Computed values

| Crystal | Theory | Remark | Result |
|---|---|---|---|
| reaction CH3NH2* → CH3NH* + H* on Si-terminated ZrSi2(021) (axes c < a < b) | rev-vdW-DF2 | not checked against measurements | ΔrE for separately adsorbed species -1.11 eV |
| reaction NiCp2* + O* → Ni(cyclo[CCHCHCHCH])(Cp)* + OH* on Ni(111) | r2SCAN+rVV10//rev-vdW-DF2 | the same calculation in rev-vdW-DF2 missed its lab check | energy barrier measured from the isolated adsorbed reactants 1.09 eV |